Computed values

According to LC-ωPBE-D3(BJ)/SMD//B3LYP-D4, the aqueous cleavage of the Si-Si bond of SiF3-Si(SiH3)(GeH3)2 (a cluster model of SiGe) by OH⁻ (3 further explicit waters, etchant at 1 mol/L, associative path) (remark: this method missed its lab check; the change with temperature is unreliable) has a log10 of the pseudo-first-order Eyring rate constant per bond in s⁻¹ at 80 °C and 1 mol/L etchant of 3.1.

According to ωB97M-V/C-PCM//B3LYP-D4, the wet-chemical oxidation of silicon by an aqueous HF/H2O2 mixture as modeled at the Si-Si bond of the Si(SiH3)3-SiH3 cluster (3 additional explicit water molecules, 1 M preassociated etchant, stepwise oxidation) (remark: this method missed its lab check; the change with temperature is unreliable) has a lg(k/s⁻¹) per bond from Eyring theory at 80 °C and c(preassociated etchant) = 1 mol/L of -8.1.

According to r2SCAN-D4/SMD//B3LYP-D4, Sn–O bond cleavage in SnF3-OSn(OH)3 (a cluster model of SnO2) by H3PO4 in aqueous solution (3 additional explicit waters, etchant concentration 1 mol/L, via initial coordination of the entering group to the metal) (remark: this method missed its lab check; the change with temperature is unreliable; rough, as its top isn't a saddle; the metal has fewer neighbors than in many solids, so may react far more easily than its film; the metal may hold too few waters; ωB97M-V's barriers on metals are below measured ones; forms with a further bridge, which can be much lower, were left out) has a log10 of the pseudo-first-order Eyring rate constant per bond in s⁻¹ at 80 °C and 1 mol/L etchant of 2.5 and a log10 of the pseudo-first-order Eyring rate constant per bond in s⁻¹ at 160 °C and 1 mol/L etchant of 4.3.

At the r2SCAN-D4/SMD//B3LYP-D4 level, the aqueous cleavage of the Sn-O bond of Sn(CH3)(OH)2-OSn(OH)2CH3 (a cluster model of a tin-oxo resist) by H2PO4⁻ (3 further explicit waters, etchant at 1 mol/L, a path on which the metal first binds the new group) (remark: this method missed its lab check; the change with temperature is unreliable; rough, as its top isn't a saddle; the metal has fewer neighbors than in many solids, so may react far more easily than its film; the metal may hold too few waters; ωB97M-V's barriers on metals are below measured ones; forms with a further bridge, which can be much lower, were left out) shows a log10 of the pseudo-first-order Eyring rate constant per bond in s⁻¹ at 80 °C and 1 mol/L etchant of 9.1 and a log10 of the pseudo-first-order Eyring rate constant per bond in s⁻¹ at 160 °C and 1 mol/L etchant of 10.0.

According to ωB97M-V/C-PCM//B3LYP-D4, the aqueous oxidation of the Ge-Si bond of Ge(OH)2-Si on an edge of a ten-atom cage cut from silicon and capped with H, as on a (100) face, with Si elsewhere (a cluster model of SiGe) by HO2⁻ (3 further explicit waters, etchant at 1 mol/L, multistep oxidation) (remark: this method missed its lab check; the change with temperature is unreliable; ωB97M-V's barriers for Ge and SiGe are far above those from measured etch rates) has a log10 of the pseudo-first-order Eyring rate constant per bond in s⁻¹ at 80 °C and 1 mol/L etchant of 8.4.

At the r2SCAN-D4/SMD//B3LYP-D4 level, the rupture of the Si–N linkage upon H2PO4⁻ attack on Si(NH2)(OH)2–NH2 (a molecular model of silicon nitride) in aqueous media (associative attack at 1 molar etchant, with 3 more water molecules included explicitly) (remark: this method missed its lab check; the change with temperature is unreliable; ωB97M-V's Si-N barriers are far below those from measured etch rates) shows a log10 of the pseudo-first-order Eyring rate constant per bond in s⁻¹ at 80 °C and 1 mol/L etchant of 8.8 and a log10 of the pseudo-first-order Eyring rate constant per bond in s⁻¹ at 160 °C and 1 mol/L etchant of 7.8.

At the PBE0-D3(BJ)/SMD//B3LYP-D4 level, the aqueous cleavage of the Al-N bond of Al(OH)2(H2O)-NHAl(OH)2(H2O) (a cluster model of AlN) by HF2⁻ (3 further explicit waters, etchant at 1 mol/L, a path on which the metal first binds the new group) (remark: this method missed its lab check; the metal has fewer neighbors than in many solids, so may react far more easily than its film; the metal may hold too few waters; ωB97M-V's barriers on metals are below measured ones; forms with a further bridge, which can be much lower, were left out) shows a log10 of the pseudo-first-order Eyring rate constant per bond in s⁻¹ at 25 °C and 1 mol/L etchant of 5.7.

According to ωB97M-V/C-PCM//B3LYP-D4, the aqueous Si-H bond oxidation of an edge SiH-H on a Si₁₀ cluster model of H-terminated Si(100), by H2O2 (with HCl) (microsolvated by 3 additional waters, 1 M etchant with its components preassociated, oxidation in a single step) (remark: this method missed its lab check; the change with temperature is unreliable; probably too high, as this functional overestimates saddles with a long O-O bond) has a lg(k/s⁻¹) per bond from Eyring theory at 80 °C and c(preassociated etchant) = 1 mol/L of -9.6.

According to PBE0-D3(BJ)/SMD//B3LYP-D4, peracetic-acid-mediated oxidation of the Ge-Ge bond of Ge(SiH3)2(OH)-GeH3 (cluster model for SiGe) in water (oxidation by a one-step mechanism, 1 mol dm⁻³ etchant, 3 explicit water molecules added) (remark: this method missed its lab check; the change with temperature is unreliable; ωB97M-V's barriers for Ge and SiGe are far above those from measured etch rates) has a log10 of the pseudo-first-order Eyring rate constant per bond in s⁻¹ at 80 °C and 1 mol/L etchant of -5.2.

According to ωB97M-V/C-PCM//B3LYP-D4, the aqueous oxidation of the Si-Si bond of SiF3-SiH2BH3⁻ (a cluster model of boron-doped silicon) by H2O2 (3 extra explicit H2O, [etchant] = 1 M, multistep oxidation pathway) (remark: this method missed its lab check; the change with temperature is unreliable) has a log10 of the pseudo-first-order Eyring rate constant per bond in s⁻¹ at 80 °C and 1 mol/L etchant of -3.6.

According to LC-ωPBE-D3(BJ)/SMD//B3LYP-D4, the Si-C bond of SiF3-CH2F cleaved by water in aqueous solution (a cluster model of an as-made or plasma-treated low-k film) (associative route in pure H₂O, 3 explicit waters in addition to the reactants) (remark: this method missed its lab check; the change with temperature is unreliable) has a log₁₀(k_TST/s⁻¹) per bond (pure H₂O, 80 °C) of -7.5 and a log₁₀(k_TST/s⁻¹) per bond (pure H₂O, 160 °C) of -5.2.

At the r2SCAN-D4/SMD//B3LYP-D4 level, acid-promoted hydrolysis of the Ta–N linkage in TaO(OH)2-NHTaO(OH)2, a molecular model of surface-oxidised tantalum nitride, by H3O⁺ in the aqueous phase (3 more waters included explicitly, 1 mol dm⁻³ etchant, proceeds by hydrolysis) (remark: this method missed its lab check; the change with temperature is unreliable; the metal has fewer neighbors than in many solids, so may react far more easily than its film; the metal may hold too few waters; ωB97M-V's barriers on metals are below measured ones; forms with a further bridge, which can be much lower, were left out) shows a log10 of the pseudo-first-order Eyring rate constant per bond in s⁻¹ at 80 °C and 1 mol/L etchant of 6.5 and a log10 of the pseudo-first-order Eyring rate constant per bond in s⁻¹ at 160 °C and 1 mol/L etchant of 7.5.

According to PBE0-D3(BJ)/SMD//B3LYP-D4, the aqueous cleavage of the Si-N bond of SiF3-NHSiH3 (a cluster model of silicon nitride) by F⁻ (4 further explicit waters, etchant at 1 mol/L, associative path) (remark: this method missed its lab check; the change with temperature is unreliable; ωB97M-V's Si-N barriers are far below those from measured etch rates) has a log10 of the pseudo-first-order Eyring rate constant per bond in s⁻¹ at 80 °C and 1 mol/L etchant of 6.6.

According to LC-ωPBE-D3(BJ)/SMD//B3LYP-D4, the aqueous oxidation of the Si-H bond of Si-H on the dimer of a nine-atom cage cut from Si(100) and capped with H (a cluster model of silicon) by H2O2 with HF (3 further explicit waters, etchant at 1 mol/L, its parts already together, one-step oxidation) (remark: this method missed its lab check; the change with temperature is unreliable) has a lg(k/s⁻¹) per bond from Eyring theory at 80 °C and c(preassociated etchant) = 1 mol/L of -12.1.

According to ωB97M-V/C-PCM//B3LYP-D4, the wet-etch step in which HF in water breaks the Si–Si bond of the SiF3-SiF3 model of silicon (associative attack at 1 molar etchant, with 3 more water molecules included explicitly) (remark: this method missed its lab check; the change with temperature is unreliable; rough, as its top isn't a saddle) has a log10 of the pseudo-first-order Eyring rate constant per bond in s⁻¹ at 80 °C and 1 mol/L etchant of 3.9.

According to DLPNO-CCSD(T)/CBS//B3LYP-D4 plus ωB97M-V/SMD solvation, aqueous H2O attack on the Si-O bond of the SiH(CH3)2-OSiH3 cluster (silylated oxide or low-k film model) (extra explicit H2O: 3, medium: pure water, mechanism: direct with no adduct) (remark: this method missed its lab check; the change with temperature is unreliable) has a log₁₀(k_TST/s⁻¹) per bond (pure H₂O, 80 °C) of -8.7 and a log₁₀(k_TST/s⁻¹) per bond (pure H₂O, 160 °C) of -6.4.

At the ωB97M-V/C-PCM//B3LYP-D4 level, the rupture of the Si–N linkage upon H2F3⁻ attack on Si(NH2)F2–NHSiH3 (a molecular model of silicon nitride) in aqueous media (associative attack at 1 molar etchant, with 3 more water molecules included explicitly) (remark: this method missed its lab check; the change with temperature is unreliable; another path, with a much lower barrier, may be taken instead; ωB97M-V's Si-N barriers are far below those from measured etch rates) shows a log10 of the pseudo-first-order Eyring rate constant per bond in s⁻¹ at 80 °C and 1 mol/L etchant of 4.6.

According to r2SCAN-D4/SMD//B3LYP-D4, the aqueous cleavage of the Si-O bond of Si(OH)3-OZr(OH)3 (a cluster model of a silicate of Zr) by water (helped by H3PO4) (3 further explicit waters, etchant at 1 mol/L, associative path) (remark: this method missed its lab check; the metal has fewer neighbors than in many solids, so may react far more easily than its film; the metal may hold too few waters; forms with a further bridge, which can be much lower, were left out) has a log10 of the pseudo-first-order Eyring rate constant per bond in s⁻¹ at 25 °C and 1 mol/L etchant of -1.0.

According to DLPNO-CCSD(T)/CBS//B3LYP-D4 plus ωB97M-V/SMD solvation, the aqueous SiH(SiH3)2-H + HF2⁻ reaction (Si-H cleavage, Si cluster model) (1 further explicit water, etchant at 1 mol/L, associative path) (remark: this method missed its lab check; rough, as its top isn't a saddle; with so few waters the barrier may be far off) has a log10 of the pseudo-first-order Eyring rate constant per bond in s⁻¹ at 25 °C and 1 mol/L etchant of -3.4.

According to PBE0-D3(BJ)/SMD//B3LYP-D4, the aqueous cleavage of the Si-N bond of Si(NH2)F2-N(SiH3)2 (a cluster model of silicon nitride) by F⁻ with NH4⁺ (3 further explicit waters, etchant at 1 mol/L, its parts already together, associative path) (remark: this method missed its lab check; the change with temperature is unreliable; probably overstates the barrier, as another protonated group would leave first; counts from a minimum that may not be reached; ωB97M-V's Si-N barriers are far below those from measured etch rates) has a lg(k/s⁻¹) per bond from Eyring theory at 80 °C and c(preassociated etchant) = 1 mol/L of 6.2.

According to LC-ωPBE-D3(BJ)/SMD//B3LYP-D4, the aqueous cleavage of the Si-N bond of Si(OH)3-NHSiH3 (a cluster model of silicon nitride) by HF (4 further explicit waters, etchant at 1 mol/L, associative path) (remark: this method missed its lab check; the change with temperature is unreliable; ωB97M-V's Si-N barriers are far below those from measured etch rates) has a log10 of the pseudo-first-order Eyring rate constant per bond in s⁻¹ at 80 °C and 1 mol/L etchant of 2.9.

According to PBE0-D3(BJ)/SMD//B3LYP-D4, the W–N bond-breaking reaction of WO2(OH)-NHWO2OH (a cluster representing an oxidized tungsten nitride surface) with F⁻ in water (3 additional explicit waters, etchant concentration 1 mol/L, via initial coordination of the entering group to the metal) (remark: this method missed its lab check; the change with temperature is unreliable; the metal has fewer neighbors than in many solids, so may react far more easily than its film; the metal may hold too few waters; ωB97M-V's barriers on metals are below measured ones; forms with a further bridge, which can be much lower, were left out) has a log10 of the pseudo-first-order Eyring rate constant per bond in s⁻¹ at 80 °C and 1 mol/L etchant of 10.5.

According to ωB97M-V/SMD//B3LYP-D4, the aqueous cleavage of the Hf-O bond of Hf(OH)3-OSi(OH)3 (a cluster model of a silicate of Hf) by H3PO4 (3 further explicit waters, etchant at 1 mol/L, a path on which the metal first binds the new group) (remark: this method missed its lab check; the metal has fewer neighbors than in many solids, so may react far more easily than its film; the metal may hold too few waters; ωB97M-V's barriers on metals are below measured ones; forms with a further bridge, which can be much lower, were left out) has a log10 of the pseudo-first-order Eyring rate constant per bond in s⁻¹ at 25 °C and 1 mol/L etchant of 1.9.

According to LC-ωPBE-D3(BJ)/SMD//B3LYP-D4, acidic Si–O hydrolysis (cluster: SiF3-OSiH3, model for: SiO2, etchant: aq. H3O⁺) (no further explicit waters, etchant at 1 mol/L, associative path) (remark: this method missed its lab check; the change with temperature is unreliable; with so few waters the barrier may be far off) has a log10 of the pseudo-first-order Eyring rate constant per bond in s⁻¹ at 80 °C and 1 mol/L etchant of -4.9 and a log10 of the pseudo-first-order Eyring rate constant per bond in s⁻¹ at 160 °C and 1 mol/L etchant of -2.8.

According to ωB97M-V/C-PCM//B3LYP-D4, the aqueous cleavage of the Si-H bond of Si-H at a corner of a ten-atom cage cut from silicon and capped with H, as on a (111) face (a cluster model of silicon) by HF with H3O⁺ (3 further explicit waters, etchant at 1 mol/L, its parts already together, direct path with no adduct) (remark: this method missed its lab check; the change with temperature is unreliable) has a lg(k/s⁻¹) per bond from Eyring theory at 80 °C and c(preassociated etchant) = 1 mol/L of -12.3.

At the LC-ωPBE-D3(BJ)/SMD//B3LYP-D4 level, the aqueous cleavage of the Si-O bond of SiF3-OSiF3 (a cluster model of SiO2) by water (helped by H3PO4) (3 further explicit waters, etchant at 1 mol/L, associative path) (remark: this method missed its lab check; the change with temperature is unreliable) shows a log10 of the pseudo-first-order Eyring rate constant per bond in s⁻¹ at 80 °C and 1 mol/L etchant of 6.2 and a log10 of the pseudo-first-order Eyring rate constant per bond in s⁻¹ at 160 °C and 1 mol/L etchant of 5.6.

At the ωB97M-V/C-PCM//B3LYP-D4 level, the Sn–N bond-breaking reaction of Sn(OH)3-NHSn(OH)3 (a cluster representing an oxidized tin nitride surface) with F⁻ in water (3 additional explicit waters, etchant concentration 1 mol/L, via initial coordination of the entering group to the metal) (remark: this method missed its lab check; the metal has fewer neighbors than in many solids, so may react far more easily than its film; the metal may hold too few waters; ωB97M-V's barriers on metals are below measured ones; forms with a further bridge, which can be much lower, were left out) shows a log10 of the pseudo-first-order Eyring rate constant per bond in s⁻¹ at 25 °C and 1 mol/L etchant of 1.9.

At the PBE0-D3(BJ)/SMD//B3LYP-D4 level, the aqueous reaction of the OH⁻ ion with B(OH)2-OSi(OH)3 (a model cluster for borosilicate glass) that breaks the B–O bond (1 further explicit water, etchant at 1 mol/L, associative path) (remark: this method missed its lab check; the change with temperature is unreliable; with so few waters the barrier may be far off) shows a log10 of the pseudo-first-order Eyring rate constant per bond in s⁻¹ at 80 °C and 1 mol/L etchant of 5.3.

At the ωB97M-V/C-PCM//B3LYP-D4 level, the cleavage by aqueous HCl of the Ge–N bond in a GeF3-NH2 cluster modeling the oxidized surface of germanium nitride (extra explicit H2O: 3, etchant: 1 mol/L, preassociated, mechanism: associative) (remark: this method missed its lab check; the change with temperature is unreliable) shows a lg(k/s⁻¹) per bond from Eyring theory at 80 °C and c(preassociated etchant) = 1 mol/L of -0.5.

At the LC-ωPBE-D3(BJ)/SMD//B3LYP-D4 level, water attack on cluster-modeled SiGe (Si(GeH3)(OH)2-GeH3) with Si-Ge bond rupture in aqueous solution (associative route in pure H₂O, 6 explicit waters in addition to the reactants) (remark: this method missed its lab check; the change with temperature is unreliable; ωB97M-V's barriers for Ge and SiGe are far above those from measured etch rates) shows a log₁₀(k_TST/s⁻¹) per bond (pure H₂O, 80 °C) of -1.4 and a log₁₀(k_TST/s⁻¹) per bond (pure H₂O, 160 °C) of -0.8.

According to r2SCAN-D4/SMD//B3LYP-D4, the aqueous cleavage of the Si-O bond of Si(OH)3-OSi(OH)3 (a cluster model of SiO2) by H3PO4 (1 further explicit water, etchant at 1 mol/L, associative path) (remark: this method missed its lab check; the change with temperature is unreliable) has a log10 of the pseudo-first-order Eyring rate constant per bond in s⁻¹ at 80 °C and 1 mol/L etchant of 1.6 and a log10 of the pseudo-first-order Eyring rate constant per bond in s⁻¹ at 160 °C and 1 mol/L etchant of 1.9.

According to LC-ωPBE-D3(BJ)/SMD//B3LYP-D4, the aqueous cleavage of the Si-Cl bond of Si(SiH3)3-Cl (a cluster model of silicon after a halogen's etch) by OH⁻ (1 further explicit water, etchant at 1 mol/L, direct path with no adduct) (remark: this method missed its lab check; the change with temperature is unreliable; rough, as its top isn't a saddle; with so few waters the barrier may be far off) has a log10 of the pseudo-first-order Eyring rate constant per bond in s⁻¹ at 80 °C and 1 mol/L etchant of 6.9.